monoclinic Ba₄ICl₇ (Pm) by PET-OMAD-S (machine-learned potential) -> formation energy -2.52 eV atom⁻¹
hexagonal AgAuIn₂O₄ (P6̄m2) by DFT-PBEsol -> formation energy -1.04 eV atom⁻¹
tetragonal HfTiSiGeO₈ (I4̄m2) by MS2 (remark: doubtful: it includes the strain energy of another functional's geometry) -> formation energy -2.87 eV atom⁻¹
orthorhombic Mo₃ReS₈ (Pmm2) by PBE+D3(BJ) -> formation energy -0.86 eV atom⁻¹
orthorhombic IrSbS (Pmn2₁) by DFT (LDA) -> formation energy -0.55 eV atom⁻¹
Sn2GeW3O15 (Cm) by DFT-r2SCAN (remark: doubtful: it includes the strain energy of another functional's geometry) -> formation energy -1.94 eV atom⁻¹
tetragonal Zr₂CN (P4/mmm) by DFT-r2SCAN -> formation energy -1.56 eV atom⁻¹
trigonal ZrMo₂O₈ (P3̄m1), 2D sheet, 1 ML by PBE+D3(BJ) -> formation energy -2.31 eV atom⁻¹
monoclinic W₄S₇Te (Cm) by PET-MAD-S 1.6+D3(BJ) (machine-learned potential) -> formation energy -0.89 eV atom⁻¹
orthorhombic MgAlInS₄ (Imma) by DFT (LDA) (remark: doubtful: it includes the strain energy of another functional's geometry) -> formation energy -1.12 eV atom⁻¹
trigonal Ga₅AlN₅P (P3m1) by PBEsol+D3(BJ) (remark: doubtful: it includes the strain energy of another functional's geometry) -> formation energy -0.53 eV atom⁻¹
monoclinic Bi₂InSbTe₆ (Cm) by PBE+D3(BJ) -> formation energy -0.20 eV atom⁻¹